Task: estimate the ωB97M-V//ωB97X-D3(BJ) result for the gas-phase dissociation W(CO)5(SMe2) → W(CO)4(SMe2) + CO (remark: not checked against measurements).
Answer: bond dissociation energy D_0 1.73 eV

Task: estimate the r²SCAN-D4//ωB97X-D3(BJ) result for the gas-phase dissociation InCl2(iPr-amd) → InCl(iPr-amd) + Cl (iPr-amd: N,N'-diisopropylacetamidinato) (remark: not checked against measurements).
Answer: bond dissociation energy D_0 4.01 eV